Li2SrNb2O7 (Cmcm), neutral Nb vacancy, 24-atom cell
functional: GGA-PBE
computed widest gap in the density of states around E<sub>F</sub>: 0.651 eV
computed energy gap between occupied and unoccupied states: 0.285 eV